Simulation summary

| Compound | System | Theory | Remark | Result |
|---|---|---|---|---|
| reaction Pt(acac)* + H* → Pt* + Hacac* on Pt(111) | Hacac: acetylacetone (enol), acac: acetylacetonate | optB88-vdW//rev-vdW-DF2 | the same calculation in rev-vdW-DF2 missed its lab check; the saddle is only one stage's, and another may be higher; DFT didn't follow the whole path | activation energy relative to the separately adsorbed reactants 0.64 eV |
| SiHF2* → SiHF* + F* on the Si-terminated Mo3Si(110) surface | - | rev-vdW-DF2 | this method missed its lab check | E_a from the adsorbed reactant 0.46 eV |